DFT results

N_O defect in amorphous In$_{2}$O$_{3}$, O site initially coordinated by four In (2.06, 2.13, 2.21, 2.44 Å), Fermi level at the CBM, chemical potentials from ½N$_{2}$ and ½O$_{2}$
functional: DFT (r2SCAN)
remark: a learned potential made the glass; not checked against measurements, and a related check on crystals missed; a single hole may be bound too weakly; one site in one model
formation energy (charge 0): 4.84 eV